First-principles data

crystal  symmetry  theory  arithmetic mean of the Voigt and Reuss shear moduli [GPa]  Hill Young's modulus E$_H$ [GPa]  elastic stiffness coefficient c$_{11}$ [GPa]  elastic stiffness coefficient c$_{12}$ [GPa]  elastic stiffness coefficient c$_{13}$ [GPa]  elastic stiffness coefficient c$_{33}$ [GPa]
ZrTiS$_4$  P$\bar{3}$m1, #164  PBE+D3(BJ)  31.09  74.50  140.4  27.55  8.27  50.92
Ga$_2$AlP$_2$N  P3m1, #156  PET-OMat-S (machine-learned potential)  50.08  126.6  153.7  57.03  45.40  203.2